DFT results

Crystal; Case; Theory; Remark; Tantalum segregation energy relative to the mid-slab position, negative values favorable [eV per Ta]
free-standing (101)-oriented anatase TiO2 film (I41/amd, 6 cation layers thick); 2×1 cell, bare faces, 1 tantalum in place of titanium and 1 nitrogen in place of oxygen per 39 Å² cell, dopants in the second cation layer; one-shot HSE06 on r2SCAN+rVV10 orbitals and geometries; the same calculation in r2SCAN+rVV10 missed its lab check; -0.155
a free-standing (100) film of 6 cation layers cut from polar orthorhombic (Pca21) HfO2; polar axis c, 1×2 cell, bare, doped with 1 Ta for Hf and 1 N for O per 51 Å² cell, dopants in the outermost cation layer; PBEsol on r2SCAN+rVV10 geometries; "the same calculation in r2SCAN+rVV10 missed its lab check; the doped film is only metastable with the dopants in the middle"; -0.704
a free-standing (101) film of 6 cation layers cut from tetragonal (P42/nmc) ZrO2; indexed on a 3.6 × 3.6 × 5.2 Å cell, bare, doped with 1 Ta for Zr and 1 N for O per 45 Å² cell, dopants in the outermost cation layer; one-shot HSE06 on r2SCAN+rVV10 orbitals and geometries; the same calculation in r2SCAN+rVV10 missed its lab check; -0.303
M-phase (P21/c) Hf0.5Zr0.5O2 (-111) film with 6 layers of metal ions and vacuum on both sides; Hf and Zr in alternate planes, bare, doped with 1 Ta for Hf and 1 N for O per 44 Å² cell, dopants in the second cation layer; r2SCAN on r2SCAN+rVV10 geometries; the same calculation in r2SCAN+rVV10 missed its lab check; -0.184